Simulation summary

DFT (r2SCAN) predicts that La on Al's site near the interface of amorphous Al2O3 on amorphous InGa3Zn2O8 (0.4 Å into the amorphous InGa3Zn2O8 from interface 1, at a site bonded to 5 O) (remark: one site in one model; one charge is only metastable; the glass itself may hold the carrier; not converged with the cell's size) has a transition level above valence band of amorphous InGa3Zn2O8 (+1/0) of -0.02 eV.

DFT (r2SCAN) predicts that Ga_Hf near the a-HfO2/a-InGa3Zn2O8 interface (distance to interface 1 = 1.9 Å, in a-HfO2, O coordination number 6) (remark: one site in one model; a metastable level in HSE06; involves a charge at which the stack's own anions bond to each other; not converged with the cell's size; the same calculation in HSE06 missed its lab check) has a transition level above valence band of amorphous InGa3Zn2O8 (+1/0) of 1.04 eV.